DFT results

Calculations on Cu grain boundary (Σ5, twist, (100)) with PET-MAD (a learned potential) yield a grain-boundary free volume of 0.289 Å.